Computed values

Calculations on PtBiSe (space group Pmn21, no. 31) with DFT (LDA) yield a computed bandgap energy of 0.00 eV. Measurements on PtBiSe (pyrite type) find a band gap of 0 eV (a metal, no gap).
Calculations on CaSnTeO6 (space group P312, no. 149) with DFT (r2SCAN) yield an effective mass of electrons of 0.42 m_e.
Calculations on MgGa2Se2Te2 (space group P1, no. 1) with DFT (r2SCAN) yield a θ_D from the mean sound velocity of 214.1 K.
With hybrid DFT (HSE06), we obtain for the TlCdBr3 (010) surface (space group Pnma, no. 62) (6.1 Å thick) an electron affinity (EA) of 2.97 eV.
Calculations on Ir substituting for Ge in Ge (space group P-3m1) (1 in 36) with r2SCAN+D3(BJ) (remark: doubtful) yield a substitution energy of 0.80 eV.
With vdW-DF-cx, we obtain for CdInGaSiAs4 (space group I-4, no. 82) a V/N of 25.3 A^3/atom.
Calculations on Ta4Rh5In (space group P4/mmm, no. 123) with MACE-MPA-0 (machine-learned potential) yield a lowest optical-branch frequency at the BZ center (negative for an imaginary mode) of 36.24 1/cm.
Calculations on the Mg2ZnSi (010) surface (space group Amm2, no. 38) (7.8 Å thick) with WC (remark: doubtful: it includes the strain energy of another functional's geometry) yield a specific surface energy of 1.07 J/m².
Calculations on substitutional Be on the Ge site (site 1 of 2) in Pt2Ge (space group P31m, no. 157) (on 1 of 9 sublattice sites) with N12 (remark: doubtful: it includes the strain energy of another functional's geometry) yield a substitution energy of 0.11 eV.
With rev-vdW-DF2, we obtain for Bi2Te2Se (space group C2/m, no. 12) a V/N of 32.8 A^3/atom.
Calculations on substitutional Pt on the Ni site (6-fold site) in La7Ni16 (space group Fmm2, no. 42) (on 1 of 32 sublattice sites) with DFT (r2SCAN) yield a substitution energy of -1.49 eV.
Calculations on the La2RuCo3 (10-10) surface (space group P63/mmc, no. 194) (4.4 Å thick) with DFT (PBEsol) yield a magnetic moment of 0.70 Bohr magnetons per atom.
With DFT (PBEsol), we obtain for Ag5Pb2O6 (space group P-31m, no. 162) an electronic DOS in a window of about ±0.4 eV centered on the Fermi energy of 0.113 states/eV per atom.
With rev-vdW-DF2, we obtain for ordered TaW0.75Mo0.25 (space group Pmmm, no. 47) an electronic DOS in a window of about ±0.4 eV centered on the Fermi energy of 0.785 states/eV per atom.
Calculations on a neutral As interstitial in InAlAsSb (space group R3m) (28-atom cell) with DFT (r2SCAN) yield a computed energy gap between occupied and unoccupied states of 0.000 eV.
With hybrid DFT (HSE06), we obtain for ordered Zr0.75Ti0.25O2 (space group P-43m, no. 215) a computed widest gap in the density of states around E_F of 5.228 eV and a computed energy gap between occupied and unoccupied states of 5.228 eV.
Calculations on P substituting for Te (site 1 of 4) in Sn5Te7 (space group P-3m1) (1 in 21) with r2SCAN+rVV10 yield a substitution energy of 0.82 eV.
With r2SCAN+SOC, we obtain for ZrTaC2 (space group P4/nmm, no. 129) (remark: doubtful: it includes the strain energy of another functional's geometry) an E_f of -0.90 eV per atom.
With DFT (r2SCAN), we obtain for neutral antisite Mo on the Co sublattice (site 2 of 2) in Mo2Ru3Co3 (space group Amm2, no. 38) (32-atom supercell) an electronic DOS in a window of about ±0.4 eV centered on the Fermi energy of 0.884 states/eV per atom.
With vdW-DF3-opt2, we obtain for substitutional Sr on the Ba site in BaRhCu2 (space group R3m, no. 160) (on 1 of 8 sublattice sites) (remark: doubtful: it includes the strain energy of another functional's geometry) a substitution energy of -0.05 eV.
Calculations on the Ti2CuAl3 (10-10) surface (space group P63/mmc, no. 194) (4.4 Å thick) with DFT (PBEsol) yield a work function Φ of 4.18 eV.
Calculations on substitutional Al on the In site in CuAl2-type AgIn2 (on 1 of 16 sublattice sites) with DFT (PBEsol) yield a substitution energy of 0.27 eV.
With r2SCAN+SOC, we obtain for Ti6Pt7Al16 (space group Fm-3m, no. 225) an E_f of -0.88 eV per atom.
Calculations on a neutral Al monovacancy in Hf5AlSn2 (space group C2/c, no. 15) (32-atom cell, chemical potentials of the pure elements) with WC (remark: doubtful: it includes the strain energy of another functional's geometry) yield a formation energy of 3.83 eV.